DFT results

Compound  Space group  Case  measured  Method  Remark  Electron effective mass m* [m_e]
wurtzite GaP  -  -  GaP (F-43m): electron mass 0.25 m_e (n-type, cyclotron mass, B along [100], pulsed-field cyclotron resonance)  TASK  doubtful  0.32
SnSiN2O  Cc, no. 9  -  -  PBEsol  -  0.40
beta-quartz GeO2  -  P = 4 GPa  -  PBE  -  0.41
TiSiO4  F-43m, no. 216  -  -  PBE  -  3.82
TlReS4 (thallium rhenium sulfide)  I4_1/amd, no. 141  -  -  PBE  -  0.75
Sb6Se2Te7  C2/m, no. 12  -  -  r²SCAN+D3(BJ)  -  0.13
HfZrGe2O8  I-4, no. 82  -  -  r²SCAN  -  0.87
ScInAlGaO6  R3, no. 146  (0001) biaxial strain, ε = -2.25%  -  PBEsol  -  0.35
GaAlN2  P3m1  -  -  LAK  -  0.30
NaScTe2 (sodium scandium telluride)  I4/mcm, no. 140  -  -  PBE  -  0.60
YTaO4 (yttrium tantalum oxide)  C2/m, no. 12  -  -  PBEsol  -  1.07
Tl5Cl9 (thallium chloride)  R-3c, no. 167  P = 6 GPa  -  LDA  -  0.30
kesterite MgCu2SnS4  -  ε = +1.5% along [001], all other strain components zero  -  PBEsol  -  0.08
pyrochlore Y2Mn2O7  -  (001) in-plane biaxial strain of +1.5%, no out-of-plane cell relaxation  -  PBEsol  -  1.08
HfZrO4  C2/m  -  -  r²SCAN  -  2.73
ilmenite-type MnGeO3  R-3  at 20 GPa  -  r²SCAN  -  0.36